Simulation summary

According to r2SCANh, Mg18Zn18OSe17S18 in P3m1, no. 156 has a computed band gap including spin-orbit coupling of 2.60 eV, a theoretical density of 3.67 g/cc and a formation energy with respect to competing phases of 53 meV per atom.